Si(001)/Si4O5N2 interface, Si dangling bond (backed by three Si, a centre of the Pb family) near the interface, 0.9 Å into the Si from interface 1, total charge 0, reaction: Si• + HF → Si-F + H | r2SCAN+rVV10 (remark: one path at one site in one model; a route with other bond changes is lower; the released atom ends up bonded, not free; not checked against measurements) | energy barrier from the initial state to the transition state 0.66 eV | reverse energy barrier 1.28 eV
near-interface oxygen vacancy in a-HfO2/a-Al2O3, 0.9 Å into the amorphous HfO2 from interface 1, total charge +1, reaction: H in the O vacancy → the vacancy + H on a nearby anion | r2SCAN (remark: one path at one site in one model; an end point may not be fully relaxed; not checked against measurements) | energy barrier from the initial state to the transition state 2.65 eV | reverse energy barrier 0.44 eV | ΔE_rxn 2.20 eV
Si dangling bond with two Si and one O back bonds near the Si(001)/HfO2 interface, 0.6 Å into the Si from interface 2, the lower (001) face of Si against HfO2, total charge 0, reaction: Si• + H2 → Si-H + H | HSE06 (remark: one path at one site in one model; the released atom ends up bonded, not free; this method missed its lab check) | energy barrier from the initial state to the transition state 0.73 eV | reverse energy barrier 0.74 eV | ΔE_rxn -0.01 eV
Si dangling bond backed by two Si and one O near the SiO2/Si0.75Ge0.25(001) interface, with the Si0.75Ge0.25 strained to Si, 0.7 Å into the Si0.75Ge0.25 from interface 2, total charge 0, reaction: Si• + HF → Si-F + H | RPBE (remark: one path at one site in one model; the released atom ends up bonded, not free; not checked against measurements) | energy barrier from the initial state to the transition state 0.69 eV | reverse energy barrier 1.51 eV | ΔE_rxn -0.82 eV